We ran r²SCAN on oxygen diffusion along the (20-21)[1-210] symmetric tilt grain boundary in hexagonal close-packed ruthenium (remark: this method missed its lab check) and found that its migration barrier of the interstitial O (along [1-210]) is 1.04 eV and its migration barrier of the interstitial O (along [10-1-4]) is 2.20 eV. We ran HSE06 ΔSCF on r2SCAN geometries on a Zn atom (neighbours O at 1.97, 2.00 and 2.02 Å; H at 1.69 Å; nearest metal Zn at 2.91 Å; 1.69 Å from the defect) at an O vacancy holding one H (charge -1; as H on metal; the missing O was bonded to 2 Ga and 2 Zn; nearest metals Ga at 1.8 Å, Zn at 2.1 Å, Zn at 2.1 Å, Ga at 2.4 Å and Ga at 3.3 Å) in Ga-Zn-O in the amorphous phase (Ga:Zn at. ratio 2:1) (remark: not checked against measurements; a learned potential made the glass; metals trap two of the electrons; includes a lasting rearrangement of the glass; without the cell's charged background, about 0.2 eV higher per unit of positive charge) and found that its core-level Zn 2p binding-energy shift (relative to its element's mean in the defect-free film) is 0.47 eV. When an In atom (with a share of the trapped electrons; neighbours O at 2.12, 2.14, 2.20 and 2.27 Å; nearest metal In at 2.78 Å; 6.19 Å from the defect) at interstitial H (charge -1; as a hydroxyl; nearest metals Ga at 2.3 Å, Ga at 2.5 Å, Ga at 2.5 Å, Ga at 2.6 Å and In at 3.0 Å) in In-Ga-O in the amorphous phase (In:Ga at. ratio 1:2) is calculated with r²SCAN (remark: not checked against measurements; a learned potential made the glass; metals trap two of the electrons, and in HSE06 such forms are almost never as stable as charge +1; includes a lasting rearrangement of the glass; without the cell's charged background, about 0.2 eV higher per unit of positive charge; with the core hole its sign may differ), the initial-state In 1s binding-energy shift (relative to its element's mean in the defect-free film) is -0.01 eV and the initial-state In 1s binding-energy shift (relative to the same atom without the defect) is -0.23 eV. When In on Ga's site next to interstitial O in β-Ga2O3 (C2/m) (charge -2, on the O site with 3 Ga at 1.84 to 1.94 Å and the Ga site with 6 O at 1.94 to 2.07 Å, atom: O with 2 Ga at 1.93 to 1.95 Å, 1 In at 2.16 Å and 2 O at 2.40 to 2.46 Å, part of the defect) is calculated with r²SCAN, the Bader charge of O (ground state) is -1.32 e. When a surface Zn atom (bonded to O and 2 F, and to O of the adsorbate; 0.9 Å below the adsorbate-free surface's top heavy atom) beside intact adsorbed EtOH on fluorinated wurtzite ZnO(10-10), with 11.9 F per nm² (coverage 0.75 per nm²) is calculated with r2SCAN ΔSCF on r2SCAN+rVV10 geometries (remark: its lab check passed, but had no case like this; the surface is metastable, as it has a lower form; its calibration, in a metal, may not carry over), the core-level Zn 2p3/2 binding energy (from the vacuum level of the adsorbate-free surface, calibrated to one measured line) is 1027.85 eV. When the band of the antisymmetric C-H stretch of CH3 bonded to N (the lower in wavenumber of 2 such; 7 modes per cell) at the reacting site after the step O-H* + Hf(NMe2)4 → O-Hf(NMe2)3* + HNMe2 on 4H-SiC(0001) with one Si–OH bond at every outermost Si atom (1.0 nm² supercell) is calculated with r2SCAN+rVV10 (remark: an idealized termination; the product may have lower forms), the harmonic wavenumber (intensity-weighted mean) is 2969 cm-1, the anharmonic wavenumber (Morse estimate) is 2836 cm-1 and the harmonic wavenumber with D in place of H is 2198 cm-1. When In_Hf-H_i in monoclinic HfO2 (overall spin moment 1 μB when the defect charge is -1, 0 μB when it is -2, metastable arrangement when it is -2) is calculated with HISS (remark: one charge is never the lowest (negative U); a lower electronic state was found; the pair isn't bound at some charges; such values missed their lab check), the relaxation energy (charge -1, from the geometry of charge -2) is 0.90 eV, the Huang Rhys factor (charge -1, from the geometry of charge -2) is 25, the effective phonon energy (charge -1, along the -1/-2 configuration coordinate) is 28 meV, the relaxation energy (charge -2, from the geometry of charge -1) is 0.68 eV, the Huang Rhys factor (charge -2, from the geometry of charge -1) is 18 and the effective phonon energy (charge -2, along the -1/-2 configuration coordinate) is 28 meV. When S_O-O_i in alpha-quartz SiO2 (P3221, No. 154) (charge -1, spin 1/2, about C1 symmetry, nucleus: S with 1 Si at 2.09 Å and 1 O at 2.40 Å, part of the defect and with the most spin) is calculated with HSE (remark: this charge is never the stable one; the isotropic part lacks core polarization), the principal ³³S hyperfine value (smallest in size) is -67.9 MHz, the principal ³³S hyperfine value (middle in size) is -68.9 MHz and the principal ³³S hyperfine value (largest in size) is 161 MHz. We ran HSE06 ΔSCF on r2SCAN+rVV10 geometries on a surface O atom (bonded to Ge, and to Si of the adsorbate; 0.1 Å above the adsorbate-free surface's top heavy atom) beside the adsorbed product of the step O-H* + SiCl4 → O-SiCl3* + HCl on Ge(100)-(2×1):H,OH with one of each on every dimer and all OH along the same edge of the row (adsorbate coverage of 0.78 per nm²) (remark: its lab check passed, but had no case like this; the product may have lower forms) and found that its core-level O 1s binding energy (from the vacuum level of the adsorbate-free surface, calibrated to one measured line) is 536.20 eV. We ran r2SCAN+rVV10 on a bilayer of GaSe-type GaInS2 (S-In-Ga-S from the bottom) on SnSe2 with its upper layer shifted 1/6 of the cell's long diagonal from AbC CaaC stacking (stacking letters from the bottom up, uppercase anions and lowercase cations, common strained lattice, AbC AbbA at a shift of 1/3) (remark: not checked against measurements) and found that its energy relative to AbC AbbA stacking is 45.36 meV per unit cell, its interlayer spacing between the facing atomic planes is 3.514 Å and its electrostatic potential step (vacuum above minus below) is 334.9 mV. When Ga_Sn-Sb_Sn in rutile SnO2 (lowest-energy configuration for each charge state) is calculated with DD-r2SCAN (remark: not checked against measurements), the relaxation volume (charge 0) is -7.3 Å³, the slope of the formation energy with tensile biaxial strain in the (001) plane (charge 0) is 97 meV/% and the slope of the formation energy with tensile strain under uniaxial stress along [100] (charge 0) is 19 meV/%. When Ge on Al's site next to La on Al's site in α-Al2O3 (R-3c) (charge 0, spin 1/2, about C1 symmetry, nucleus: O with 3 Al at 1.82 to 1.97 Å and 1 Ge at 1.96 Å, 1.96 Å from the atom with the most spin) is calculated with HSE (remark: this charge is never the stable one), the net p spin on the atom (in its PAW sphere) is 0.088 electrons. We ran r2SCAN on HSE06 geometries on F on O's site next to a vacancy of O in hexagonal La2O3 (P-3m1) (charge -3, spin 1, on the O site with 6 La at a mean 2.73 Å and the O site with 4 La at a mean 2.39 Å, about C1 symmetry, nucleus: F with 6 La at 2.64 to 2.95 Å and 1 O at 2.98 Å, part of the defect, 2.91 Å from the atom with the most spin) (remark: the ground state is unsure) and found that its net spin on the atom (in its Voronoi cell) is 0.067 electrons. We ran RPBE//rev-vdW-DF2 on the reaction Ni(tmeda)Cl2* + AlCl2* → Ni(tmeda)Cl* + AlCl3* on Al-terminated Ni2Al3(10-11) (tmeda: tetramethylethylenediamine) (remark: this method puts whole depositions too far uphill) and found that its reaction energy (each species adsorbed separately) is -0.81 eV. We ran HSE06 on r2SCAN geometries on an additional germanium atom in an amorphous SiBCN matrix containing 8% hydrogen (charge state q = 0, lowest-energy site per supercell, averaged over supercells) (remark: not checked against measurements; the glass is a bond-switching model; the guest binds to a flaw of the glass in some cells; the glass settled further in some cells) and found that its solution energy (against a free Ge atom) is -3.95 eV. When a surface Ti atom (bonded to 8 Si, and to N of the adsorbate; 0.1 Å above the adsorbate-free surface's top heavy atom) beside intact adsorbed W(NtBu)2(NMe2)2 on pristine C54 TiSi2(001) (adsorbate coverage of 0.64 per nm²) is calculated with PBEsol ΔSCF on r2SCAN+rVV10 geometries (remark: its lab check passed, but had no case like this; the thin slab distorts; the surface is metastable, as it has a lower form; partly dissociated, with a bond stretched by over 18%; a bond of the surface opens), the core-level Ti 2p3/2 binding-energy shift (relative to the substrate's own line) is 0.66 eV.